Calculated properties

r²SCAN ΔSCF run on Ge, point defect Pt_Ge, at the measured lattice, charge -2, atom: Ge with 1 Pt at 2.36 Å and 3 Ge at 2.42 to 2.49 Å, 2.4 Å from the defect (remark: such values missed their lab check; one k-point can split like atoms by about 0.3 eV) finished: ΔEB(Ge 2p) relative to the perfect crystal = -0.68 eV, Ge 2p initial-state CLS vs. defect-free bulk = -0.61 eV, final-state contribution to the Ge 2p core-level shift relative to the perfect crystal = -0.07 eV